Computed values

Si host + 1 B + 2 Zn − 1 Si (q = +1, config. 080445) by PBEsol => energy from the start -0.32 eV